InN (11-20), 7.1-Å-thick slab | r2SCAN meta-GGA | specific surface energy: 1.50 J/m^2
Hg<sub>3</sub>AsSe<sub>3</sub>SI (P6<sub>3</sub>mc), two-dimensional (2D) nanosheet, thickness 1 layer | r²SCAN+D3(BJ) | hole conductivity effective mass (directional harmonic mean): 0.528 mₑ
Cu<sub>10</sub>CaSr (P6/mmm), neutral Cu vacancy (site 1 of 3), 36-atom host supercell, chemical potentials taken from the elemental phases | MACE-MPA-0 (machine-learned potential) | ΔE<sub>f</sub>: 0.75 eV
GaN, film, in (10-10) orientation,, thickness: approx. 11 Å | HSE06@PBE | calculated bandgap: 2.63 eV